Calculations on HgSnS2 (space group P4/mmm) with MACE-MPA-0 (machine-learned potential) yield a C44 of 14.93 GPa. Calculations on InMg2Sr (space group P4/mmm) with PET-MAD-S 1.6 (machine-learned potential) (remark: doubtful: it relaxed to a cell whose proportions differ from the given one's by over 8%) yield a C44 of 27.10 GPa, a Poisson's ratio (Voigt–Reuss–Hill average) of 0.285, a speed of sound (longitudinal, polycrystalline) of 3.729 km s⁻¹, a shear sound speed (polycrystalline) of 2.046 km s⁻¹ and a θD from the mean sound velocity of 221.8 K. Calculations on SnGe2Se3 (space group P3m1) with PET-MAD-S 1.6 (machine-learned potential) (remark: doubtful: it relaxed to a cell whose proportions differ from the given one's by over 8%) yield a C44 of 29.55 GPa, a Poisson's ratio (Voigt–Reuss–Hill average) of 0.233, a speed of sound (longitudinal, polycrystalline) of 3.086 km s⁻¹, a shear sound speed (polycrystalline) of 1.820 km s⁻¹ and a θD from the mean sound velocity of 204.5 K. Calculations on magnesium tin nitride (space group P3m1) with PET-MAD-S 1.6 (machine-learned potential) yield a C44 of 55.54 GPa. With PET-OMat-S (machine-learned potential), we obtain for CdSnSTe (space group R3m) a C44 of 12.29 GPa, a Poisson's ratio (Voigt–Reuss–Hill average) of 0.337, a speed of sound (longitudinal, polycrystalline) of 2.629 km s⁻¹, a shear sound speed (polycrystalline) of 1.303 km s⁻¹ and a θD from the mean sound velocity of 136.4 K. Calculations on B2 AuY (space group Pm-3m) (constrained to the YZn lattice) with DFT-PBEsol yield a C44 of 41.84 GPa, a Poisson's ratio (Voigt–Reuss–Hill average) of 0.342, a speed of sound (longitudinal, polycrystalline) of 3.799 km s⁻¹, a shear sound speed (polycrystalline) of 1.861 km s⁻¹ and a θD from the mean sound velocity of 222.8 K. Calculations on PbCsClBr2 (space group P4/mmm) with MACE-MPA-0+D3(BJ) (machine-learned potential) yield a C44 of 5.70 GPa. Calculations on MnPtPd2Ni4 (space group P4mm) with PET-OMat-S (machine-learned potential) yield a C44 of 100.7 GPa, a Poisson's ratio (Voigt–Reuss–Hill average) of 0.304, a speed of sound (longitudinal, polycrystalline) of 4.859 km s⁻¹, a shear sound speed (polycrystalline) of 2.579 km s⁻¹ and a θD from the mean sound velocity of 365.5 K. Calculations on ZnHg4Se5 (space group I-4m2) with PET-MAD-S 1.6 (machine-learned potential) yield a C44 of 24.54 GPa. With PET-OMAD-S (machine-learned potential), we obtain for ZnAgLa2Sb4 (space group P-4m2) a C44 of 26.44 GPa, a Poisson's ratio (Voigt–Reuss–Hill average) of 0.315, a speed of sound (longitudinal, polycrystalline) of 3.571 km s⁻¹, a shear sound speed (polycrystalline) of 1.858 km s⁻¹ and a θD from the mean sound velocity of 211.1 K. Calculations on GeCuPF (space group P4/mmm) with PET-MAD-S 1.6 (machine-learned potential) yield a C44 of 29.86 GPa, a Poisson's ratio (Voigt–Reuss–Hill average) of 0.289, a speed of sound (longitudinal, polycrystalline) of 5.328 km s⁻¹, a shear sound speed (polycrystalline) of 2.900 km s⁻¹ and a θD from the mean sound velocity of 391.8 K. Calculations on ZrSnO3 (space group Pm-3m) with SCAN yield a C44 of 60.74 GPa, a Poisson's ratio (Voigt–Reuss–Hill average) of 0.299, a speed of sound (longitudinal, polycrystalline) of 6.797 km s⁻¹, a shear sound speed (polycrystalline) of 3.639 km s⁻¹ and a θD from the mean sound velocity of 499.6 K.